r2SCAN predicts that NaCu3TiSe4 (P-43m, #215) has a number of electrons in occupied 3d states per Cu atom of 9.8, a mean energy of the filled copper 3d states measured from the valence band edge of -1.88 eV, a number of electrons in occupied 3d states per Ti atom of 2.9, a mean energy of the filled titanium 3d states measured from the valence band edge of -2.68 eV, a number of electrons in occupied 4p states per Se atom of 4.8 and a mean energy of the filled selenium 4p states measured from the valence band edge of -3.35 eV.

r2SCAN predicts that ZnTiSiO5 (Cc, #9) has a number of electrons in occupied 2p states per O atom of 5.1 and a mean energy of the filled oxygen 2p states measured from the valence band edge of -2.56 eV.

r2SCAN predicts that ScTaFeRu (P4mm, #99) has a number of electrons in occupied 3d states per Sc atom of 1.9, a normalized first moment of the occupied Sc 3d projected density of states about E_F of -2.04 eV, a number of electrons in occupied 5d states per Ta atom of 3.9, a normalized first moment of the occupied Ta 5d projected density of states about E_F of -3.05 eV, a number of electrons in occupied 3d states per Fe atom of 6.9 and a normalized first moment of the occupied Fe 3d projected density of states about E_F of -1.71 eV.

r2SCAN gives Ti3Zn (I4/mmm, #139) a number of electrons in occupied 3d states per Ti atom of 3.1, a normalized first moment of the occupied Ti 3d projected density of states about E_F of -1.05 eV, a number of electrons in occupied 3d states per Zn atom of 9.9 and a normalized first moment of the occupied Zn 3d projected density of states about E_F of -6.92 eV.

r2SCAN gives GdY3V4O16 (C222, #21) a number of electrons in occupied 3d states per V atom of 2.9, a mean energy of the filled vanadium 3d states measured from the valence band edge of -3.00 eV, a number of electrons in occupied 2p states per O atom of 4.8 and a mean energy of the filled oxygen 2p states measured from the valence band edge of -1.93 eV.

r2SCAN gives La2FeCuC (P4/mmm) a number of electrons in occupied 3d states per Cu atom of 9.7, a normalized first moment of the occupied Cu 3d projected density of states about E_F of -2.85 eV, a number of electrons in occupied 2p states per C atom of 3.4 and a normalized first moment of the occupied C 2p projected density of states about E_F of -2.68 eV.

r2SCAN predicts that V12Ge3Sb (Pmmm, #47) has a number of electrons in occupied 5s states per Sb atom of 1.4, a normalized first moment of the occupied Sb 5s projected density of states about E_F of -10.99 eV, a number of electrons in occupied 5p states per Sb atom of 3.7 and a normalized first moment of the occupied Sb 5p projected density of states about E_F of -4.50 eV.

r2SCAN gives HfRuGa2 (P21/m, #11) a number of electrons in occupied 4p states per Ga atom of 2.2 and a normalized first moment of the occupied Ga 4p projected density of states about E_F of -3.74 eV.

r2SCAN+rVV10 gives C15H19NO3S (P-1, #2) a number of electrons in occupied 2p states per C atom of 2.8, a mean energy of the filled carbon 2p states measured from the valence band edge of -5.29 eV, a number of electrons in occupied 1s states per H atom of 0.7, a mean energy of the filled hydrogen 1s states measured from the valence band edge of -5.66 eV, a number of electrons in occupied 2p states per O atom of 4.3 and a mean energy of the filled oxygen 2p states measured from the valence band edge of -4.71 eV.

r2SCAN+rVV10 predicts that Ba2BiUS6 (C2/m) has a number of electrons in occupied 5p states per Ba atom of 6.0, a mean energy of the filled barium 5p states measured from the valence band edge of -12.46 eV, a number of electrons in occupied 6s states per Bi atom of 1.9, a mean energy of the filled bismuth 6s states measured from the valence band edge of -10.05 eV, a number of electrons in occupied 6p states per Bi atom of 2.2 and a number of electrons in occupied 6d states per U atom of 2.8.

r2SCAN gives Mg3IrPd2 (Cmmm, #65) a number of electrons in occupied 5d states per Ir atom of 8.7, a normalized first moment of the occupied Ir 5d projected density of states about E_F of -2.11 eV, a number of electrons in occupied 4d states per Pd atom of 9.6 and a normalized first moment of the occupied Pd 4d projected density of states about E_F of -3.19 eV.

r2SCAN+rVV10 gives Na2AgU2Se6 (C2/m, #12) a number of electrons in occupied 4d states per Ag atom of 9.9, a mean energy of the filled silver 4d states measured from the valence band edge of -3.52 eV, a number of electrons in occupied 6d states per U atom of 2.5, a number of electrons in occupied 5f states per U atom of 2.8, a mean energy of the filled uranium 5f states measured from the valence band edge of -1.16 eV and a number of electrons in occupied 4p states per Se atom of 4.5.